Crystal & Symmetry & System & measured & Functional & Remark & Result \\
\hline
Mo4S3Te5 & Cm & - & - & rVV10 & - & average volume per atom 23.8 Å3/atom \\
Ga3AlAs2Sb2 & Pmm2 & - & - & r²SCAN & - & calculated smallest valence-to-conduction band gap at the same k-point 0.299 eV \\
In3AlP4 & Amm2 & - & - & GGA-PBE & - & longest Al bond length in the first coordination shell 2.456 Å \\
V5B2Si T2 phase & - & - & - & GGA-PBE & - & enthalpy of formation -0.69 eV per atom \\
titanium molybdenum silicide TiMoSi2 & Pmm2 & - & - & rSCAN & - & D(E) averaged from about 0.2 eV below to about 0.2 eV above E_F 0.424 states/eV per atom; avg. Fermi velocity v_F 5.496 10⁵ m/s \\
Zn3SeTe2 & P3m1 & - & - & SCAN & doubtful: it includes the strain energy of another functional's geometry & enthalpy of formation -0.55 eV per atom \\
zirconium ruthenium nitride ZrRuN2 & R-3m & +1.2% shear strain between [0001] and [1-100] & - & BLYP & - & wavenumber of the lowest-lying optical phonon at the Brillouin zone centre (negative if imaginary) -33.74 cm⁻¹ \\
intermetallic ThPtSn & F-43m & - & - & SevenNet-l3i5 (machine-learned potential) & - & polycrystalline longitudinal sound velocity 3.400 km s⁻¹; shear sound speed (polycrystalline) 1.471 km s⁻¹; Debye temperature from elastic constants 166.1 K \\
tin oxide SnO2 & C2/m & - & - & GGA-PBE & - & average Sn-site bond length (first coordination sphere) 2.087 Å \\
VSnS4 & - & sheet & - & HSE & doubtful: the run may have ended in a false, metastable or unconverged electronic or spin state & net magnetic moment μ 0.16 μB per atom \\
mercury magnesium sulfide HgMgS2 & P3m1 & - & - & GGA-PBE & - & calculated smallest valence-to-conduction band gap at the same k-point 0.762 eV \\
MnFePtNi & Pmmm & +2.4% biaxial strain in the (001) plane & - & PET-OMat-S (machine-learned potential) & - & average volume per atom 12.2 Å3/atom \\
GeSnSe4 & - & 2D sheet, +2.4% biaxial strain in its plane & - & HSE & - & ionization energy 6.44 eV \\
barium strontium vanadium oxide BaSrV2O6 & P-6m2 & - & - & CHGNet 0.3.0 (machine-learned potential) & without LO-TO splitting & maximum zone-center phonon frequency (no LO-TO splitting) 659 cm⁻¹ \\
WZ GaAs & - & - & GaAs (F-43m): Poisson's ratio = 0.24, microindentation hardness = 720 kgf/mm², or 7.06 GPa, longitudinal speed of sound = 5.24 km/s, transverse speed of sound = 3.35 km/s (single crystal, 300 K, piezoelectrically active shear mode) & AM05 & - & elastic modulus C33 148.3 GPa; elastic modulus C44 34.71 GPa; ν (Hill average) 0.237; empirical Vickers hardness estimate 6.363 GPa; polycrystalline longitudinal sound velocity 4.872 km s⁻¹; shear sound speed (polycrystalline) 2.859 km s⁻¹ \\
Pb3SiS8 & R-3m & +1.6% biaxial strain in the (0001) plane & - & DFT-LDA & - & D(E) averaged from about 0.4 eV below to about 0.4 eV above E_F 0.345 states/eV per atom; E(ε) − E(0) 1.818 meV per atom; mean in-plane stress (negative in compression) 0.836 GPa \\
silver copper indium selenide AgCuIn2Se4 & Aem2 & - & - & PET-OMat-S (machine-learned potential) & - & shear sound speed (polycrystalline) 1.705 km s⁻¹; Debye temperature from elastic constants 189.6 K \\
MoSTe & P-3m1 & +1.6% biaxial strain in the (0001) plane & - & PBE+D3(BJ) & - & strain along the (0001) plane normal -0.644 % \\
CdSiCS & P3m1 & - & - & SevenNet-0 (machine-learned potential) & - & enthalpy of formation 0.03 eV per atom \\
CaZrIn3Sn3 & P4mm & - & - & GGA-PBE & - & enthalpy of formation -0.25 eV per atom \\
Se & C2/m & - & - & MS2 & doubtful & D(E) averaged from about 0.2 eV below to about 0.2 eV above E_F 0.063 states/eV per atom \\
lanthanum lutetium titanium oxide LaLuTi2O6 & P4/mmm & - & - & RPBE & doubtful: it includes the strain energy of another functional's geometry & enthalpy of formation -2.82 eV per atom \\
Cs3La3Si2Br4 & Cc & - & - & HSE06@PBE & - & calculated energy band gap 1.20 eV \\
calcium nickel phosphide Ca2Ni6P5 & I4/mmm & - & - & GGA-PBE & - & D(E) averaged from about 0.4 eV below to about 0.4 eV above E_F 0.553 states/eV per atom \\